DFT results

Task: estimate the PBE result for Sn₂Fe₄La [P4₂/mnm].
Answer: magnetic moment 1.26 μB/atom

Q: What does LDA give for B20 manganese monosilicide (+1.6% uniaxial strain along [111], other dimensions held)?
A: The magnetic moment is 0.34 μB/atom.
Measurements on unstrained MnSi (B20, P213) find a saturation moment per atom of 0.2 μB (spontaneous moment per Mn; helimagnetic in zero field).

Q: What does PBE+U give for V2S3O10 [C2/c]?
A: The magnetic moment is 0.27 μB/atom.

Task: estimate the HSE03 result for MnCs₂Cl₆ [Fm3̄m].
Answer: magnetic moment 0.33 μB/atom

Task: estimate the PBE result for IrFe [R3̄m] (+3% biaxial strain in the (0001) plane, other dimensions held).
Answer: magnetic moment 0.00 μB/atom

Q: What does PBE give for Ru₃FeNi₄ [R3̄m] (at 5 GPa)?
A: The magnetic moment is 0.51 μB/atom.

Q: What does PBE give for MnTa₂B₂ [P4/mbm]?
A: The magnetic moment is 0.11 μB/atom.

Q: What does PW91+U give for MnSr₂TeO₆ [I4/m] (remark: not the ground state)?
A: The magnetic moment is 0.50 μB/atom.

Task: estimate the PBE result for V₂ScYO₆ [P3̄m1] (spins alternating (0001) planes).
Answer: magnetic moment 0.00 μB/atom

Q: What does PBEsol give for Mn6SnBi [P-6m2] (-3% biaxial strain in the (11-20) plane)?
A: The magnetic moment is 1.24 μB/atom.

Task: estimate the PBEsol result for FeReAs [P6̄2m].
Answer: magnetic moment 0.09 μB/atom

Q: What does PW91 give for NiSb (nickel antimonide) [P6₃/mmc] (on the lattice of PdSb)?
A: The magnetic moment is 0.00 μB/atom.

Q: What does RPBE give for NbTa₂VS₈ [Pmmm] (-3% biaxial strain in the (001) plane)?
A: The magnetic moment is 0.08 μB/atom.

Q: What does PBE give for NiAu₂Fe [P4/mmm] (remark: not the ground state)?
A: The magnetic moment is 0.94 μB/atom.

Q: What does PBEsol give for NiCo₃Fe [Cm] (-2.25% biaxial strain in the (001) plane, other dimensions held)?
A: The magnetic moment is 1.55 μB/atom.

Task: estimate the rSCAN result for ZrHf₂Cr₃N₆ [Amm2] (at 4 GPa).
Answer: magnetic moment 0.68 μB/atom

Task: estimate the PBE result for a sheet of CdMnCl₄ (on the lattice of MgCdCl4).
Answer: magnetic moment 0.83 μB/atom

Q: What does PBEsol give for PdCoFe₂ [P4/mmm] (-1.5% biaxial strain in the (001) plane, other dimensions held)?
A: The magnetic moment is 1.87 μB/atom.

Q: What does LDA give for CoRu [Pm]?
A: The magnetic moment is 0.31 μB/atom.

Q: What does r2SCAN give for CaMnZnF6 [P-31c]?
A: The magnetic moment is 0.56 μB/atom.

Task: estimate the PBE result for Mn₄NbTi [P3̄m1].
Answer: magnetic moment 0.00 μB/atom

Task: estimate the PW91 result for β-MnO2 [P42/mnm] (+2.4% biaxial strain in the (001) plane).
Answer: magnetic moment 0.00 μB/atom

Q: What does PBE give for Sn₂NiCo [Pmm2]?
A: The magnetic moment is 0.11 μB/atom.

Q: What does r2SCAN give for Ni₁₁CoO₁₆ [P4̄m2]?
A: The magnetic moment is 0.04 μB/atom.